Computed values

single Cu adatom on Al(111) with 0.25 ML In substituted into the top layer; transition-state theory on r²SCAN+rVV10 (remark: not checked against measurements; the adatom is metastable, as it's lower once it enters or rearranges the surface; the added element's arrangement is assumed; the prefactor is assumed, and may be tenfold off); rate per path of exchange with a surface atom (25 °C) 1.5e+06 s⁻¹; rate per path of exchange with a surface atom (100 °C) 3.9e+07 s⁻¹; rate per path of exchange with a surface atom (250 °C) 1.8e+09 s⁻¹; rate per path of exchange with a surface atom (400 °C) 1.6e+10 s⁻¹
individual Sb atom on the (110) surface of Cu; transition-state theory on RPBE with r²SCAN+rVV10's prefactor (remark: the same calculation in r2SCAN+rVV10 missed its lab check on barriers; the prefactor is assumed, and may be tenfold off); rate per path of exchange with a surface atom (25 °C) 21000 s⁻¹; rate per path of exchange with a surface atom (100 °C) 840000 s⁻¹; rate per path of exchange with a surface atom (250 °C) 5.5e+07 s⁻¹; rate per path of exchange with a surface atom (400 °C) 5.6e+08 s⁻¹
isolated Mo_ad on Pt(111) (biaxial tension, ε = 1.5%); transition-state theory on r²SCAN+rVV10 with PBEsol's prefactor (remark: not checked against measurements; the slab's magnetism may be an artefact; the prefactor is assumed, and may be tenfold off); rate per path of exchange with a surface atom (25 °C) 0.0063 s⁻¹; rate per path of exchange with a surface atom (100 °C) 6.3 s⁻¹; rate per path of exchange with a surface atom (250 °C) 16000 s⁻¹; rate per path of exchange with a surface atom (400 °C) 1.3e+06 s⁻¹